DFT results

MgCd2Te3 in Cc by HSE06 (remark: with a line 94% as strong at 50 cm⁻¹) => frequency of the most intense Raman mode above 50 cm⁻¹ calculated with HSE06 58 cm⁻¹
MgHg2Te3 in Cc by HSE06 => frequency of the most intense Raman mode above 50 cm⁻¹ calculated with HSE06 53 cm⁻¹, HSE06 Raman efficiency of the most intense line above 50 cm⁻¹ 1008.8 10⁻⁹ per cm and steradian, total Raman dS/dΩ (HSE06, non-LO modes with ω > 50 cm⁻¹) 2772.2 10⁻⁹ per cm and steradian, area of the dominant Raman line normalised to that of the whole spectrum, from the HSE06 hybrid functional 36 %, highest Γ-point phonon frequency without LO–TO splitting (HSE06) 251 cm⁻¹
ScIn3S6 in R3 by HSE06 (remark: with a line 78% as strong at 145 cm⁻¹) => frequency of the most intense Raman mode above 50 cm⁻¹ calculated with HSE06 225 cm⁻¹
Tl2Cu2SnS4 in Ibam by HSE06 => frequency of the most intense Raman mode above 50 cm⁻¹ calculated with HSE06 332 cm⁻¹, HSE06 Raman efficiency of the most intense line above 50 cm⁻¹ 5574.8 10⁻⁹ per cm and steradian, total Raman dS/dΩ (HSE06, non-LO modes with ω > 50 cm⁻¹) 10732.3 10⁻⁹ per cm and steradian, area of the dominant Raman line normalised to that of the whole spectrum, from the HSE06 hybrid functional 52 %, highest Γ-point phonon frequency without LO–TO splitting (HSE06) 354 cm⁻¹